Simulation summary

Q: What does DFT (r2SCAN) give for a Zn atom (bonded to 4 O; 3.96 Å from the defect) (the higher in coupling of 2 such) at an O vacancy (charge +2; the missing O was bonded to 1 Ga and 3 Zn; nearest metals Zn at 2.3 Å, Zn at 2.4 Å, Zn at 2.5 Å, Ga at 3.1 Å and Zn at 3.4 Å) in Ga-Zn-O in the amorphous phase (Ga:Zn at. ratio 1:5) (remark: such values missed their lab check; a learned potential made the glass; includes a lasting rearrangement of the glass)?
A: The quadrupole coupling C_Q of ⁶⁷Zn is 30.6 MHz and the field-gradient asymmetry η is 0.25.

Q: What does HSE06 on r2SCAN geometries give for a Zn atom (bonded to 4 O and 1 H; to 5 O without the defect; 1.97 Å from the defect) at an O vacancy holding one H (charge +1; as H on metal; the missing O was bonded to 1 In and 3 Zn; nearest metals Zn at 1.7 Å, In at 1.9 Å, Zn at 2.2 Å, Zn at 2.7 Å and In at 3.3 Å) in In-Zn-O in the amorphous phase (In:Zn at. ratio 1:2) (remark: such values missed their lab check; a learned potential made the glass; the sign means little, as η is near 1)?
A: The quadrupole coupling C_Q of ⁶⁷Zn is 13.1 MHz.